With rev-vdW-DF2, we obtain for orthorhombic silver(II) fluoride (uniaxially strained by -2% along [100]) a mean density of states in a window of roughly ±0.4 eV centred on E_F of 0.576 states/eV per atom, a strain energy per atom of 0.687 meV/atom and an applied uniaxial stress (σ > 0 for tension) of -0.675 GPa.